First-principles data

a 5-atom Rh cluster on monolayer WS2, lowest heaped or upright form by r2SCAN+rVV10 → shortest Rh-Rh bond length in the cluster 2.39 Å, d_min(S_surf) 2.16 Å, net Bader charge of the cluster 0.48 e, net spin magnetisation of the cluster by Hirshfeld partitioning 0.9 Bohr magnetons, adhesion energy relative to the free cluster frozen in its supported geometry (positive = bound) 5.46 eV
Rh6 cluster adsorbed on clean TaC(100), most stable three-dimensional or standing geometry by r2SCAN+rVV10 → shortest Rh-Rh bond length in the cluster 2.54 Å, d_min(C_surf) 1.92 Å, net Bader charge of the cluster -1.73 e, net spin magnetisation of the cluster by Hirshfeld partitioning 0.0 Bohr magnetons, adhesion energy relative to the free cluster frozen in its supported geometry (positive = bound) 18.09 eV